Simulation summary

[r2SCAN meta-GGA] (2 2 1) Mn₃Ga surface (space group Pm3̄m): specific surface energy = 1.56 J m⁻²